Computed values

low-cristobalite SiO₂(101) (single-silanol coverage: 4.9 nm⁻²), band of the O-H stretch of OH bonded to Si and Y (one mode per cell) at the reacting site before the step Y-O-H* + HfCl4 → Y-O-HfCl3* + HCl (earlier: YCp3 binds at O-H and loses Cp as CpH, then H2O replaces the grafted group's Cp with OH, releasing CpH (twice)), A_cell = 1.6 nm² / DFT-PBEsol (remark: such values missed their lab check in r2SCAN+rVV10; one OH had gained or lost an atom beforehand, which the equation doesn't show) / harmonic frequency 3727 cm-1